Computed values

| compound | symmetry | theory | result |
|---|---|---|---|
| Zn3Ga12Al | No. 2 | r2SCAN meta-GGA | d_NN(Zn–Ga) 2.67 Å; shortest Ga–Ga bond length 2.68 Å; d_NN(Ga–Al) 2.73 Å |
| La6RuPt3 | P21/c | r2SCAN meta-GGA | d_NN(La–Ru) 2.74 Å; d_NN(La–Pt) 2.87 Å |
| Ni6GaSi | No. 123 | r2SCAN meta-GGA | shortest Ni–Ni bond length 2.44 Å; d_NN(Ni–Si) 2.44 Å; d_NN(Ni–Ga) 2.48 Å |
| FrNi2Te3 | No. 164 | r²SCAN+rVV10 | d_NN(Ni–Te) 2.50 Å; d_NN(Fr–Ni) 3.56 Å |
| Cs2MnP2Se6 | P21/c | r²SCAN+rVV10 | d_NN(P–Se) 2.17 Å; d_NN(Mn–Se) 2.72 Å; d_NN(Cs–Se) 3.68 Å |
| Pb4I7Br | P3m1 | r²SCAN+rVV10 | d_NN(Pb–Br) 3.06 Å; d_NN(Pb–I) 3.23 Å |
| Mg7In6 | No. 166 | r2SCAN meta-GGA | shortest Mg–Mg bond length 2.97 Å; shortest In–In bond length 3.02 Å; d_NN(Mg–In) 3.10 Å |
| Ca2Co6P5 | No. 139 | r2SCAN meta-GGA | d_NN(Co–P) 2.19 Å; d_NN(Ca–P) 2.95 Å |